First-principles data

C6H4AgN5 (P-1, No. 2) by r²SCAN+rVV10 => hole DOS effective mass 6.9 m_e, NV (300 K) 4.5e+20 cm⁻³, VB1–VB2 splitting 0.00 eV
Sc1 Se4 U1 (P2/m, No. 10) by r²SCAN+rVV10 => hole DOS effective mass 1.5 m_e, NV (300 K) 4.7e+19 cm⁻³, valence-band separation Ev1 − Ev2 within the VBM spin channel 0.16 eV
I1 S1 Tm1 (Pmmn, No. 59) by r²SCAN+rVV10 => hole DOS effective mass 1.3 m_e, NV (300 K) 3.7e+19 cm⁻³, VB1–VB2 splitting 0.00 eV
Nb2 Si1 Te4 (P-1, No. 2) by r²SCAN+rVV10 => hole DOS effective mass 1.6 m_e, NV (300 K) 4.9e+19 cm⁻³, VB1–VB2 splitting 0.67 eV